First-principles data

lithium fluorosilicate (Li2SiF6) (P321), element: Si, hole: whole / r2SCAN, with a whole hole / first inflection point of the Si K-edge with a full core hole: 1851.1 eV / position of the first Si K-edge XANES peak (full core hole): 1851.8 eV / σ_abs at the first Si K-edge XAS peak (FCH): 0.817 Mb / Si K-edge XAS energy at maximum intensity, E_max (FCH): 1851.8 eV